Simulation summary

[r2SCAN meta-GGA] C₆H₃I₃ in P2₁2₁2₁, at 4.5 GPa: computed minimum direct band gap = 2.888 eV